YAgSi [No. 189]; DFT-PBEsol; volume per atom 19 Å3/atom
VSn<sub>4</sub>Te<sub>10</sub> [No. 164], -3% strain along [11-20], no Poisson relaxation; PBEsol+DMFT; long-time d-shell moment in the paramagnet (maximum over sites) 2.364 μB; largest equal-time local magnetic moment of any d shell 2.728 μB; m*/m<sub>band</sub> 1.979
PdNi2AsTe [P21/m]; SevenNet-0 (machine-learned potential); G<sub>VRH</sub> 14.57 GPa; E<sub>VRH</sub> 41.10 GPa; Hill-averaged Poisson ratio 0.410; polycrystalline longitudinal sound velocity 3.433 km s⁻¹; aggregate shear-wave velocity V<sub>S</sub> 1.338 km s⁻¹; Debye temperature from elastic constants 174.3 K
Li<sub>5</sub>HCl<sub>4</sub> [No. 139], uniaxial strain ε = +1% along [110]; DFT-r2SCAN; E(ε) − E(0) 0.182 meV per atom; σ<sub>uniaxial</sub> (tensile > 0) 0.486 GPa
TlOBr [No. 59]; r²SCAN+D3(BJ); compression modulus 31 GPa
CuCdHgGaS<sub>4</sub> [No. 82]; PET-OMAD-S (machine-learned potential); minimum optical phonon frequency ω<sub>min</sub> at the Γ point (imaginary modes negative) 47.03 cm⁻¹
Ca<sub>2</sub>CdZnSe<sub>4</sub> [No. 121]; PET-OMat-S (machine-learned potential); ΔE<sub>f</sub> -1.2 eV atom⁻¹
ordered Zr<sub>0.5</sub>Ti<sub>0.5</sub>Ir<sub>3</sub> [No. 225], uniaxial strain ε = +1.6% along [001]; TM; calculated energy gap 0.0 eV
Au<sub>3</sub>Cu [No. 59]; HISS; calculated energy gap 0.0 eV; vs experiment: Au3Cu (ordered L1_2, Pm-3m): band gap = 0 eV (metallic, no gap)
LaAu2CdGa2 [P-3m1], +1.5% uniaxial strain along [0001]; DFT-r2SCAN; density of states within about 0.2 eV of the Fermi energy 0.467 states/eV per atom; σ<sub>uniaxial</sub> (tensile > 0) 1.049 GPa
Ca<sub>2</sub>Pt<sub>2</sub>Zn [No. 71]; PET-OMat-S (machine-learned potential); compression modulus 78 GPa
Pt<sub>2</sub>Cu<sub>3</sub> [No. 139]; DFT-r2SCAN; ΔE<sub>f</sub> -0.1 eV atom⁻¹